Simulation summary

Compound	Space group	System	Theory	Remark	Result
BiMnO₅ (bismuth manganese oxide)	C2/c	-	r²SCAN+rVV10	-	shear modulus of elasticity 13 GPa; Young's modulus (Y) 35 GPa
Al5O8	P63mc	-	r2SCAN	the magnetic order is undecided	total magnetic moment per atom 0.08 μB per atom
ZrCuGe (zirconium copper germanide)	Pnma	-	PBEsol	-	theoretical band gap Eg 0.00 eV
NiRh3Pt2	P4/mmm	(001) surface	r2SCAN	-	work function φ 4.28 eV
NbGaGe (niobium gallium germanide)	Fdd2	-	r²SCAN+rVV10	-	mass per unit volume 8.07 g/cm³; decomposition energy ΔEd (compound minus competing phases) 29 meV atom⁻¹; atomisation energy per atom 4.99 eV atom⁻¹; DOS(EF) 0.30 per eV per atom
CaNi2Zn3	P6/mmm	(10-10) surface, another cut, no spin	r2SCAN	-	E_surf 1.34 J/m2
Hf-Mo compound HfMo	Fd3̄m	-	r2SCAN	-	mean atomic volume 18.1 Å3/atom
CoHPO3·H2O	Pnma	-	r²SCAN+U+rVV10	-	shear modulus of elasticity 16 GPa; Young's modulus (Y) 42 GPa